1. vdW heterojunction of 1L CdCl2 on 1L ZrSe2 with antiparallel AbC-AcB stacking order, stacking sequence read from the bottom up, capital letters denote anions, lattice-matched by strain: HSE06 on r2SCAN+rVV10 geometries (remark: not checked against measurements) vacuum-aligned VBM at Γ (upper-side vacuum) -6.170 eV, fraction of the VBM state localized on layer 1 from the bottom 100 %, fraction of the VBM state localized on layer 2 from the bottom 0.00 %, CBM energy at the M point referenced to the top-surface vacuum level -4.948 eV, layer 1 character of the conduction-band minimum (bottom layer = 1) 100 %, layer 2 character of the conduction-band minimum (bottom layer = 1) 0.00 %
2. Ti in P63/mmc, Cr_Ti defect: PBEsol on r2SCAN geometries (remark: not checked against measurements) E_sol(Cr) vs. bulk Cr 0.95 eV
3. an extra Ge atom in hydrogenated amorphous carbon (a-C:H) with 36% H, charge 0, mean over cells' lowest sites: r²SCAN (remark: this method missed its lab check; the glass is a bond-switching model) NN distance around Ge 1.81 Å
4. Si2H6 adsorbed on Mo(110) precovered with 7.1 F per nm², 1.12 nm² cell: rev-vdW-DF2 (remark: the layer rearranges into a higher form than its reference, and a lower one may exist; an adsorbate has partly split; an adsorbed state may be short-lived; it may split as it lands) net Bader charge of the adsorbate -0.81 e, adsorption-induced work function shift Δφ -0.42 eV
5. α-cristobalite SiO2(101) with 4.9 single silanols per nm², reaction O-BEt2* + O3 → O-BEt(OOOEt)* (oxidant's insertion; following O-H* + BEt3 → O-BEt2* + C2H6; the grafted B is bonded to one O of the surface), 1.63 nm² cell: RPBE//r2SCAN+rVV10 (remark: not checked against measurements; a state may be no true minimum; an electron probably moves on adsorption; the surface has already gained unpaired spins) adsorption energy before reaction (negative if bound) -0.44 eV
6. vitreous TiSi2O6, one N2 molecule, most favorable site in one cell, center to nearest glass atom 3.01 Å before insertion, shortest contact after insertion 2.95 Å for N–O: rev-vdW-DF2 on r2SCAN+rVV10 geometries (remark: not checked against measurements; a learned potential made the glass) E(host + dissolved gas) − E(host) − E(free gas) -0.23 eV
7. reconstructed hydroxylated tetragonal SrTiO3(001) with SrO termination, μ2-OH bridging two Sr plus lattice OH, after substitution of 3.3 OH/nm² by Cl, simulation cell with a 1.21 nm² cross-section parallel to the surface: r2SCAN+rVV10 mean Bader charge before modification of surface Sr bonded to 1 Cl of the added atoms 1.63 e, Q_Bader (mean, after modification) of surface Sr bonded to 1 added Cl 1.63 e, initial mean bond distance to back-bonded O neighbours, intact bonds, for surface Sr that takes up 1 added Cl 2.613 Å, mean d(Sr–O) of intact back bonds, post-modification, surface Sr with 1 added Cl 2.617 Å
8. hydroxylated anatase TiO2(001) surface with a terminal OH density of 4.7 nm⁻², reaction O-Ti(NMe2)3* → O-Ti(NMe2)(NMeCH2)* + HNMe2 (hydrogen transfer between ligands; following O-H* + Ti(NMe2)4 → O-Ti(NMe2)3* + HNMe2; the grafted Ti is bonded to one O of the surface), cell cross-section 1.28 nm² parallel to the surface: r2SCAN+rVV10 (remark: the starting surface has a lower form) R(H-N) in the transition-state geometry, new bond 1.27 Å, R(Ti-C) in the transition-state geometry, new bond 2.22 Å, d(C–H) at the TS (bond cleaved) 1.55 Å, d(Ti–N) at the TS (bond cleaved) 2.08 Å, lower bound on the imaginary frequency of the transition state 1298 cm-1